Simulation summary

Crystal	System	Method	Remark	Result
W(CH3)3Br2 + Al(CH3)3 → W(CH3)4Br + Al(CH3)2Br (gas-phase ligand exchange)	-	PW6B95-D3(BJ)//ωB97X-D3(BJ)	not checked against measurements; strong spin-orbit coupling is left out	transition-state enthalpy at 298 K (relative to the separated reactants, doublet path, step 1 of 2) -16.3 kJ/mol
ligand-exchange channel of the gas-phase RhH(CO)4 + SiH3N(CH3)2 reaction leading to Rh(N(CH3)2)(CO)4 + SiH4	-	PW6B95-D3(BJ)//ωB97X-D3(BJ)	not checked against measurements; DFT didn't confirm the whole path; part of the path wasn't followed, so the barrier may be higher	transition-state enthalpy at 298 K (relative to the separated reactants, singlet path) 170.8 kJ/mol
RuOF4 + SiH2Cl2 → RuOClF3 + SiH2ClF (gas-phase ligand exchange)	-	PBE0-D3(BJ)//ωB97X-D3(BJ)	not checked against measurements; DFT didn't confirm the whole path; a lower saddle may exist	transition-state enthalpy at 298 K (relative to the separated reactants, singlet path, step 2 of 2) 27.4 kJ/mol
the gas-phase protolysis Co(EtCp)2 + HI → Co(EtCp)I + EtCpH	EtCpH: 1-ethylcyclopentadiene	PBE0-D3(BJ)//ωB97X-D3(BJ)	the same calculation in ωB97M-V missed its lab check on activation energies	transition-state enthalpy at 298 K (relative to the separated reactants, doublet path, step 1 of 2) 22.7 kJ/mol
PtF6 + SiCl4 → PtClF5 + SiCl3F (gas-phase ligand exchange)	-	ωB97M-V//ωB97X-D3(BJ)	not checked against measurements; DFT didn't confirm the whole path; strong spin-orbit coupling is left out	transition-state enthalpy at 298 K (relative to the separated reactants, triplet path, step 2 of 2) -69.3 kJ/mol
TaI5 + HN(CH3)2 → Ta(N(CH3)2)I4 + HI (protonolysis, gas phase)	-	PBE0-D3(BJ)//ωB97X-D3(BJ)	the same calculation in ωB97M-V missed its lab check on activation energies; part of the path wasn't followed, so the barrier may be higher	transition-state enthalpy at 298 K (relative to the separated reactants, singlet path, step 2 of 2) 4.0 kJ/mol
gas-phase reaction Ru(cyclo[CHCHCHCHN])(EtCp) + SiH(OSiH3)3 → RuH(cyclo[CHCHCHCHN]) + Si(OSiH3)3(cyclo[C(CH2CH3)CHCHCHCH])	second reactant: a molecular model of a hydride; surface modeled: silica	PBE0-D3(BJ)//ωB97X-D3(BJ)	not checked against measurements	transition-state enthalpy at 298 K (relative to the separated reactants, singlet path, step 2 of 2) 201.5 kJ/mol
gas-phase ligand metathesis Ti(N(CH3)2)4 + SiH2Cl2 → TiH(N(CH3)2)3 + SiHCl2N(CH3)2	-	ωB97M-V//ωB97X-D3(BJ)	not checked against measurements	transition-state enthalpy at 298 K (relative to the separated reactants, singlet path, step 2 of 2) 15.4 kJ/mol
gas-phase ligand exchange Ti(N(CH3)2)3Cp + Zn(C2H5)2 → Ti(N(CH3)2)2(C2H5)Cp + Zn(N(CH3)2)(C2H5)	-	r2SCAN-D4//ωB97X-D3(BJ)	not checked against measurements; part of the path wasn't followed, so the barrier may be higher	transition-state enthalpy at 298 K (relative to the separated reactants, singlet path) 72.1 kJ/mol
MoOF4 + SiCl4 → MoOClF3 + SiCl3F (gas-phase ligand exchange)	-	ωB97M-V//ωB97X-D3(BJ)	not checked against measurements; part of the path wasn't followed, so the barrier may be higher	transition-state enthalpy at 298 K (relative to the separated reactants, singlet path) 69.5 kJ/mol
TiF4 + SnCl4 → TiClF3 + SnCl3F (gas-phase ligand exchange)	-	PW6B95-D3(BJ)//ωB97X-D3(BJ)	not checked against measurements	transition-state enthalpy at 298 K (relative to the separated reactants, singlet path, step 1 of 2) 27.3 kJ/mol
the gas-phase ligand exchange Co(acac)2 + BCl3 → Co(acac)Cl + BCl2OC(CH3)(CHC(CH3)(O))	acac: acetylacetonate	PW6B95-D3(BJ)//ωB97X-D3(BJ)	not checked against measurements	transition-state enthalpy at 298 K (relative to the separated reactants, quartet path, step 1 of 2) -26.8 kJ/mol
IrCl(CO)3 + Si2H6 → IrH(CO)3 + SiH3SiH2Cl (gas-phase ligand exchange)	-	CCSD(T)//ωB97X-D3(BJ)	not checked against measurements; its basis overbinds saddles with such heavy atoms, so the barrier is probably too low	transition-state enthalpy at 298 K (relative to the separated reactants, singlet path, step 2 of 2) 40.6 kJ/mol
gas-phase Ir(hfac)(CO)2 + N2H4 ⟶ Ir(NH2NH)(CO)2 + Hhfac	Hhfac: hexafluoroacetylacetone (enol), hfac: hexafluoroacetylacetonate	PBE0-D3(BJ)//ωB97X-D3(BJ)	the same calculation in ωB97M-V missed its lab check on activation energies	transition-state enthalpy at 298 K (relative to the separated reactants, singlet path, step 2 of 2) 13.5 kJ/mol
the gas-phase ligand exchange Mo(N(CH3)2)4 + Si2H6 → MoH(N(CH3)2)3 + CH3N(CH3)SiH2SiH3	-	PW6B95-D3(BJ)//ωB97X-D3(BJ)	not checked against measurements	transition-state enthalpy at 298 K (relative to the separated reactants, triplet path, step 1 of 2) 32.0 kJ/mol
gas-phase reaction Ru(C2H5)Cp(CO)2 + Si(NH2)(OSiH3)3 → Ru(NHSi(OSiH3)3)Cp(CO)2 + C2H6	second reactant: a molecular model of an amino group on oxide; surface modeled: silicon oxynitride	r2SCAN-D4//ωB97X-D3(BJ)	not checked against measurements	transition-state enthalpy at 298 K (relative to the separated reactants, singlet path, step 1 of 3) 196.6 kJ/mol
gas-phase reaction RuCp2 + Si(NH2)(OSiH3)3 → Ru(NH2)Cp + Si(OSiH3)3(cyclo[CHCHCHCHCH])	second reactant: a molecular model of an amino group on oxide; surface modeled: silicon oxynitride	PW6B95-D3(BJ)//ωB97X-D3(BJ)	not checked against measurements; another of the model's groups binds in the highest saddle, which may lie too low	transition-state enthalpy at 298 K (relative to the separated reactants, singlet path, step 2 of 2) 252.1 kJ/mol
the gas-phase ligand exchange Co(Me-amd)2 + Al(CH3)3 → Co(Me-amd)(CH3) + Al(Me-amd)(CH3)2	Me-amd: N,N'-dimethylacetamidinate	PBE0-D3(BJ)//ωB97X-D3(BJ)	not checked against measurements	transition-state enthalpy at 298 K (relative to the separated reactants, quartet path, step 1 of 2) -102.8 kJ/mol
the gas-phase oxidative addition Rh(EtCp) + PH3 → RhH(EtCp)(PH2)	-	r2SCAN-D4//ωB97X-D3(BJ)	the same calculation in ωB97M-V missed its lab check on activation energies	transition-state enthalpy at 298 K (relative to the separated reactants, triplet path, step 2 of 2) -169.1 kJ/mol
Co(CH2CHCH2)(CO)3 + BCl3 → CoCl(CO)3 + BCl2CH2CHCH2 (gas-phase ligand exchange)	-	PW6B95-D3(BJ)//ωB97X-D3(BJ) (ωB97X-V for some structures)	not checked against measurements; part of the path wasn't followed, so the barrier may be higher	transition-state enthalpy at 298 K (relative to the separated reactants, singlet path, step 2 of 2) 5.7 kJ/mol
gas-phase ligand exchange Ti(N(CH3)2)2Cl2 + SiH2Cl2 → Ti(N(CH3)2)Cl3 + SiH2ClN(CH3)2	-	PBE0-D3(BJ)//ωB97X-D3(BJ)	not checked against measurements; a lower saddle may exist	transition-state enthalpy at 298 K (relative to the separated reactants, singlet path, step 2 of 2) 11.3 kJ/mol
InF3 + SiCl4 → InClF2 + SiCl3F (gas-phase ligand exchange)	-	ωB97M-V//ωB97X-D3(BJ)	not checked against measurements; part of the path wasn't followed, so the barrier may be higher	transition-state enthalpy at 298 K (relative to the separated reactants, singlet path) -26.8 kJ/mol
the gas-phase protolysis PtF6 + (CH3)2NNH2 → Pt(CH3N(CH3)NH)F5 + HF	-	ωB97M-V//ωB97X-D3(BJ)	this method missed its lab check on activation energies; one step's saddle wasn't found in DFT; strong spin-orbit coupling is left out	transition-state enthalpy at 298 K (relative to the separated reactants, singlet path, step 2 of 2) -459.6 kJ/mol
the gas-phase silylation Pt(CH3)2(CO)2 + Si2H6 → Pt(SiH3)(CH3)(CO)2 + SiH3CH3	-	r2SCAN-D4//ωB97X-D3(BJ)	not checked against measurements; a far lower saddle may exist	transition-state enthalpy at 298 K (relative to the separated reactants, singlet path, step 2 of 2) 91.1 kJ/mol
the gas-phase ligand exchange Ni(EtCp)2 + AlCl3 → Ni(EtCp)Cl + Al(EtCp)Cl2	-	PW6B95-D3(BJ)//ωB97X-D3(BJ)	not checked against measurements	transition-state enthalpy at 298 K (relative to the separated reactants, triplet path, step 1 of 2) -46.0 kJ/mol
ReF6 + BCl3 → ReClF5 + BCl2F (gas-phase ligand exchange)	-	r2SCAN-D4//ωB97X-D3(BJ)	not checked against measurements; strong spin-orbit coupling is left out	transition-state enthalpy at 298 K (relative to the separated reactants, doublet path, step 1 of 2) 79.7 kJ/mol
reaction IrCl(CO)3(g) + SiHCl3(g) → Ir(SiCl3)(CO)3(g) + HCl(g)	-	PW6B95-D3(BJ)//ωB97X-D3(BJ)	not checked against measurements	transition-state enthalpy at 298 K (relative to the separated reactants, singlet path, step 2 of 2) 51.3 kJ/mol
the gas-phase protolysis Sc(Me-amd)Cp2 + HCl → ScCp2Cl + HMe-amd	HMe-amd: N,N'-dimethylacetamidine, Me-amd: N,N'-dimethylacetamidinate	PW6B95-D3(BJ)//ωB97X-D3(BJ)	the same calculation in ωB97M-V missed its lab check on activation energies	transition-state enthalpy at 298 K (relative to the separated reactants, singlet path, step 1 of 2) -36.1 kJ/mol
gas-phase ligand exchange Ru(acac)2(CO)2 + Al(CH3)2Cl → Ru(acac)Cl(CO)2 + Al(acac)(CH3)2	acac: acetylacetonate	ωB97M-V//ωB97X-D3(BJ) (ωB97X-V for some structures)	not checked against measurements	transition-state enthalpy at 298 K (relative to the separated reactants, singlet path, step 1 of 2) -44.6 kJ/mol
homogeneous gas reaction in which Ru(CH2CHCHCH2)(CO)2 oxidatively adds CH4 to afford RuH(CH2CHCHCH2)(CH3)(CO)2	-	CCSD(T)//ωB97X-D3(BJ)	the same calculation in ωB97M-V missed its lab check on activation energies; its basis overbinds saddles with such heavy atoms, so the barrier is probably too low	transition-state enthalpy at 298 K (relative to the separated reactants, singlet path, step 1 of 2) 37.1 kJ/mol
gas-phase reaction Ru(C2H5)Cp(CO)2 + SiH3OH → Ru(OSiH3)Cp(CO)2 + C2H6	second reactant: a molecular model of a lone silanol, in its smallest model; surface modeled: silica	PW6B95-D3(BJ)//ωB97X-D3(BJ)	not checked against measurements	transition-state enthalpy at 298 K (relative to the separated reactants, singlet path, step 2 of 2) 68.5 kJ/mol
HfF4 + SnCl4 → HfClF3 + SnCl3F (gas-phase ligand exchange)	-	r2SCAN-D4//ωB97X-D3(BJ)	not checked against measurements	transition-state enthalpy at 298 K (relative to the separated reactants, singlet path, step 1 of 2) -16.1 kJ/mol